According to MACE-MPA-0 (machine-learned potential), ordered Mg0.75Zn0.25Se (R-3m, No. 166) has an elastic constant C44 of 33.65 GPa, a Poisson's ratio (Hill average) of 0.264, a longitudinal speed of sound in a polycrystal of 4.912 km/s, a transverse speed of sound in a polycrystal of 2.780 km/s and an elastic Debye temperature of 336.7 K.

At the PET-OMat-S (machine-learned potential) level, Mg4CsP3 (P4/mmm, No. 123) shows an elastic constant C44 of 8.48 GPa, a Poisson's ratio (Hill average) of 0.242, a longitudinal speed of sound in a polycrystal of 4.569 km/s, a transverse speed of sound in a polycrystal of 2.665 km/s and an elastic Debye temperature of 298.5 K.

At the HSE level, NbVW (I4mm) shows an elastic constant C44 of -33.23 GPa.

At the LDA level, ordered Ge0.4Sn0.6 (R3m, No. 160) shows an elastic constant C44 of 30.08 GPa, a Poisson's ratio (Hill average) of 0.250, a Vickers hardness (empirical estimate) of 4.769 GPa, a longitudinal speed of sound in a polycrystal of 4.021 km/s, a transverse speed of sound in a polycrystal of 2.322 km/s and an elastic Debye temperature of 251.5 K.

At the MACE-MPA-0 (machine-learned potential) level, RuPt4 (R-3m) shows an elastic constant C44 of 52.53 GPa, a Poisson's ratio (Hill average) of 0.368, a longitudinal speed of sound in a polycrystal of 4.435 km/s, a transverse speed of sound in a polycrystal of 2.028 km/s and an elastic Debye temperature of 274.1 K.

According to SevenNet-l3i5 (machine-learned potential), AgCs2Br (P4/mmm, No. 123) has an elastic constant C44 of 4.41 GPa, a Poisson's ratio (Hill average) of 0.290, a longitudinal speed of sound in a polycrystal of 2.214 km/s, a transverse speed of sound in a polycrystal of 1.204 km/s and an elastic Debye temperature of 113.3 K.

According to PET-OMat-S (machine-learned potential), Al4Pd5Ag (P4/mmm, No. 123) has an elastic constant C44 of 69.12 GPa, a Poisson's ratio (Hill average) of 0.358, a longitudinal speed of sound in a polycrystal of 4.827 km/s, a transverse speed of sound in a polycrystal of 2.269 km/s and an elastic Debye temperature of 308.7 K.

At the PET-OMAD-S (machine-learned potential) level, ordered Mg0.8Cd0.2Te (I-4m2, No. 119) shows an elastic constant C44 of 14.50 GPa, a Poisson's ratio (Hill average) of 0.382, a longitudinal speed of sound in a polycrystal of 3.540 km/s, a transverse speed of sound in a polycrystal of 1.547 km/s and an elastic Debye temperature of 161.3 K.

At the Stillinger-Weber (force field) level, Cd6S3Se2Te (R3m, No. 160) shows an elastic constant C44 of 30.31 GPa, a Poisson's ratio (Hill average) of 0.254, a longitudinal speed of sound in a polycrystal of 4.261 km/s, a transverse speed of sound in a polycrystal of 2.446 km/s and an elastic Debye temperature of 269.2 K.

At the MACE-MPA-0 (machine-learned potential) level, Ru3Cr5 (P4/mmm, No. 123) (remark: doubtful: the cell is unstable against strain in DFT) shows an elastic constant C44 of 118.1 GPa, a Poisson's ratio (Hill average) of 0.312, a longitudinal speed of sound in a polycrystal of 6.074 km/s, a transverse speed of sound in a polycrystal of 3.177 km/s and an elastic Debye temperature of 453.7 K.

At the GGA-PBEsol level, AlIn5As6 (P-4m2, No. 115) shows an elastic constant C44 of 36.70 GPa, a Poisson's ratio (Hill average) of 0.293, a Vickers hardness (empirical estimate) of 4.188 GPa, a longitudinal speed of sound in a polycrystal of 4.211 km/s, a transverse speed of sound in a polycrystal of 2.279 km/s and an elastic Debye temperature of 251.7 K.

According to EAM (force field), AlPd2Pt (I4/mcm, No. 140) (remark: doubtful) has an elastic constant C44 of 73.23 GPa, a Poisson's ratio (Hill average) of 0.376, a longitudinal speed of sound in a polycrystal of 4.755 km/s, a transverse speed of sound in a polycrystal of 2.118 km/s and an elastic Debye temperature of 289.1 K.

At the SevenNet-0 (machine-learned potential) level, PbCdAg2O4 (I-42m, No. 121) (remark: doubtful: the cell is unstable against strain in DFT) shows an elastic constant C44 of 12.99 GPa and a Poisson's ratio (Hill average) of 0.431.

According to PET-OMat-S+D3(BJ) (machine-learned potential), AlCd2LiS4 (I-42m, No. 121) has an elastic constant C44 of 28.17 GPa, a Poisson's ratio (Hill average) of 0.338, a longitudinal speed of sound in a polycrystal of 4.625 km/s, a transverse speed of sound in a polycrystal of 2.287 km/s and an elastic Debye temperature of 272.5 K.

According to MACE-MPA-0 (machine-learned potential), In5P2AsN2 (R3m, No. 160) has an elastic constant C44 of 23.46 GPa, a Poisson's ratio (Hill average) of 0.328, a Vickers hardness (empirical estimate) of 4.162 GPa, a longitudinal speed of sound in a polycrystal of 4.461 km/s, a transverse speed of sound in a polycrystal of 2.256 km/s and an elastic Debye temperature of 266.1 K.

According to MACE-MPA-0 (machine-learned potential), CdScCsBr6 (P312, No. 149) has an elastic constant C44 of 4.36 GPa, a Poisson's ratio (Hill average) of 0.307, a longitudinal speed of sound in a polycrystal of 2.335 km/s, a transverse speed of sound in a polycrystal of 1.232 km/s and an elastic Debye temperature of 118.5 K.

According to SevenNet-l3i5 (machine-learned potential), InY2C (R-3m, No. 166) has an elastic constant C44 of 37.31 GPa, a Poisson's ratio (Hill average) of 0.284, a longitudinal speed of sound in a polycrystal of 4.786 km/s, a transverse speed of sound in a polycrystal of 2.627 km/s and an elastic Debye temperature of 308.6 K.

According to Stillinger-Weber (force field), CdZn4S3Te2 (R3m) has an elastic constant C44 of 27.90 GPa, a Poisson's ratio (Hill average) of 0.325, a longitudinal speed of sound in a polycrystal of 5.278 km/s, a transverse speed of sound in a polycrystal of 2.689 km/s and an elastic Debye temperature of 310.0 K.

According to MACE-MPA-0 (machine-learned potential), SnTi2N (P6_3/mmc, No. 194) has an elastic constant C44 of 88.29 GPa, a Poisson's ratio (Hill average) of 0.232, a longitudinal speed of sound in a polycrystal of 6.170 km/s, a transverse speed of sound in a polycrystal of 3.647 km/s and an elastic Debye temperature of 493.7 K.

At the HSE level, InAlSc (F-43m, No. 216) shows an elastic constant C44 of 39.81 GPa, a Poisson's ratio (Hill average) of 0.256, a longitudinal speed of sound in a polycrystal of 5.047 km/s, a transverse speed of sound in a polycrystal of 2.892 km/s and an elastic Debye temperature of 337.0 K.

According to PET-MAD-S 1.6 (machine-learned potential), Bi3Sb2Se (P-3m1, No. 164) has an elastic constant C44 of 38.10 GPa, a Poisson's ratio (Hill average) of 0.316, a longitudinal speed of sound in a polycrystal of 3.308 km/s, a transverse speed of sound in a polycrystal of 1.717 km/s and an elastic Debye temperature of 182.8 K.

At the PET-OMAD-S (machine-learned potential) level, InRh2Y3 (P4/mmm, No. 123) shows an elastic constant C44 of 40.18 GPa, a Poisson's ratio (Hill average) of 0.335, a longitudinal speed of sound in a polycrystal of 4.059 km/s, a transverse speed of sound in a polycrystal of 2.022 km/s and an elastic Debye temperature of 243.0 K.

At the MACE-MPA-0 (machine-learned potential) level, ZnYSbO (P4/nmm, No. 129) shows an elastic constant C44 of 14.16 GPa, a Poisson's ratio (Hill average) of 0.370, a longitudinal speed of sound in a polycrystal of 4.224 km/s, a transverse speed of sound in a polycrystal of 1.918 km/s and an elastic Debye temperature of 236.2 K.

According to PET-OMAD-S (machine-learned potential), Zn3CuBa (I4mm, No. 107) (remark: doubtful: it relaxed to a cell whose proportions differ from the given one's by over 8%) has an elastic constant C44 of 22.05 GPa, a Poisson's ratio (Hill average) of 0.390, a longitudinal speed of sound in a polycrystal of 3.216 km/s, a transverse speed of sound in a polycrystal of 1.367 km/s and an elastic Debye temperature of 168.4 K.

According to SevenNet-l3i5 (machine-learned potential), Mg2TiZn6 (P6/mmm) has an elastic constant C44 of 15.67 GPa, a Poisson's ratio (Hill average) of 0.364, a longitudinal speed of sound in a polycrystal of 4.119 km/s, a transverse speed of sound in a polycrystal of 1.902 km/s and an elastic Debye temperature of 251.4 K.

According to SevenNet-0 (machine-learned potential), RhMoZrHf (P4mm, No. 99) has an elastic constant C44 of 24.40 GPa, a Poisson's ratio (Hill average) of 0.430, a longitudinal speed of sound in a polycrystal of 4.392 km/s, a transverse speed of sound in a polycrystal of 1.538 km/s and an elastic Debye temperature of 197.4 K.

According to MACE-MPA-0+D3(BJ) (machine-learned potential), SnIn2MgAs4 (I-42m, No. 121) has an elastic constant C44 of 26.79 GPa, a Poisson's ratio (Hill average) of 0.359, a longitudinal speed of sound in a polycrystal of 4.084 km/s, a transverse speed of sound in a polycrystal of 1.917 km/s and an elastic Debye temperature of 211.3 K.

At the MACE-MPA-0 (machine-learned potential) level, HfSb2 (hafnium diantimonide) (I4/mcm, No. 140) shows an elastic constant C44 of 52.57 GPa, a Poisson's ratio (Hill average) of 0.311, a longitudinal speed of sound in a polycrystal of 4.049 km/s, a transverse speed of sound in a polycrystal of 2.120 km/s and an elastic Debye temperature of 245.2 K.

According to PET-MAD-S 1.6 (machine-learned potential), Cs2K2BeAs2 (R-3m) has an elastic constant C44 of 2.58 GPa and a Poisson's ratio (Hill average) of 0.349.

According to GGA-PBEsol, AlCuPtTi (F-43m, No. 216) has an elastic constant C44 of 99.62 GPa and a Poisson's ratio (Hill average) of 0.384.

According to PET-OMAD-S (machine-learned potential), ordered NiGa0.5Al0.5 (P4/mmm, No. 123) has an elastic constant C44 of 98.60 GPa, a Poisson's ratio (Hill average) of 0.368, a longitudinal speed of sound in a polycrystal of 5.333 km/s, a transverse speed of sound in a polycrystal of 2.434 km/s and an elastic Debye temperature of 358.7 K.

According to PET-OMat-S (machine-learned potential), ordered InP0.75Sb0.25 (I-42m, No. 121) has an elastic constant C44 of 37.85 GPa, a Poisson's ratio (Hill average) of 0.267, a Vickers hardness (empirical estimate) of 4.264 GPa, a longitudinal speed of sound in a polycrystal of 4.270 km/s, a transverse speed of sound in a polycrystal of 2.408 km/s and an elastic Debye temperature of 260.4 K.